Compound  Space group  System  Theory  Remark  Substitution energy [eV]
ordered Hg<sub>0.6</sub>Zn<sub>0.4</sub>Se  Cm  substitutional Li impurity at the Hg site (site 2 of 3), 1 in 9  PBEsol  doubtful  -1.1